Task: estimate the DFT-LDA result for La₄Se₃SCl₄ (space group Pm) (remark: doubtful: it includes the strain energy of another functional's geometry).
Answer: energy of mixing from LaSeCl and LaSCl in the Pnma structure 2.936 meV/atom